BaSr2Al5 [P63/mmc] by r2SCAN meta-GGA -> abs. cross section per particle volume (small sphere in water, 400–700 nm) 17 μm²/μm³, abs. cross section per particle volume (small sphere in water, 700–1350 nm) 5.9 μm²/μm³